Calculated properties

amorphous Si3N4 functionalized with NH2 (4.3/nm²) and NH (4.3/nm²), etch step (*N)2(*NH)Si(NH2) + HF(g) → (*N)2(*NH)SiF + NH3(g) (HF replacing NH2), reacting Si initially has N nearest neighbors at 1.71, 1.71, 1.81 and 1.85 Å and loses its bond to the one at 1.71 Å, 1.16 nm² cell | HSE06-D3(BJ)//r2SCAN+rVV10 (remark: not checked against measurements; its edge-sharing tetrahedra may be unusually reactive; one patch of a glass that a learned potential made; one site of one small amorphous model; other bonds change too; the surface is metastable, as it has a lower form) | reaction energy (from the separated reactants to the separated products): -0.75 eV | reaction energy (from the separated reactants to the adsorbed products, before desorption): -1.35 eV | desorption energy of the gaseous product: 0.60 eV
Mo(110) bearing 0.9 terrace Cl per nm², etch step *MoOCl2 + *Cl → MoOCl3(g) (the Mo is an adatom, and takes Cl from the terrace), surface area of 1.12 nm² per cell | rev-vdW-DF2//r2SCAN+rVV10 (remark: not checked against measurements; a structure isn't fully relaxed) | reaction energy (to the adsorbed product in its lowest form found): 0.55 eV
methylated a-SiO2 representing SiOCH, with surface densities of 2.8 nm⁻² for Si-CH3 and 1.4 nm⁻² for OH, reaction O-H* + RuCpEt(CO)2 → O-Ru(C5H5)(CO)2* + C2H6 (RuCpEt(CO)2 = dicarbonyl(cyclopentadienyl)(ethyl)ruthenium), A = 1.45 nm² per cell | r2SCAN+rVV10 (remark: not checked against measurements; one patch of a glass that a learned potential made; the slab may have a lower form) | reaction energy (from the separated reactants to the adsorbed products): -0.82 eV | reaction energy (from the separated reactants to the separated products): -0.51 eV | desorption energy of the gaseous product: 0.31 eV
bare (110) face of tungsten, reaction Mo(CO)6 → Mo(CO)5* + CO* at a full inhibitor layer of ethanol (bound by EtOH → C2H5O* + ½ H2; 6.7 per nm²), less one molecule per cell,, A = 1.48 nm² per cell | r2SCAN+rVV10 (remark: not checked against measurements; other bonds change too; the inhibitors move aside, over an unknown barrier; the reference layer relaxed to a lower form) | reaction energy (from the separated reactants to the adsorbed products): -2.24 eV